Simulation summary

r2SCAN+U gives MnAl2TiO6 in R3 (at 300 K) a 3rd-order/2nd-order force ratio in percent for thermal displacements with classical statistics of 13, a percent 4-phonon contribution to τ⁻¹ of heat-carrying phonons of 4 and a coherence contribution to lattice thermal conductivity in percent of 5.
r2SCAN gives Ca2RhZrO6 in P21/c, #14 (at a temperature of 600 K) an a-axis lattice thermal conductivity of 3.1 W m⁻¹ K⁻¹, a lattice thermal conductivity along the b axis of 3.1 W m⁻¹ K⁻¹ and a LTC along the c-axis of 3.2 W m⁻¹ K⁻¹.